Crystal; Symmetry; Theory; Crystallographic density Dx [g/cc]; E_hull (compound itself excluded from the hull) [meV/atom]; Cohesive energy per atom [eV per atom]
Ca2SnO4; Pbam; r2SCAN meta-GGA; 4.79; -26; 5.42